With MVS, we obtain for Mo_Sn^{0} (9-fold site) in Sn5Mo [I4/mcm] (24-site supercell) a DOS within ~0.4 eV of EF of 0.375 states/eV per atom.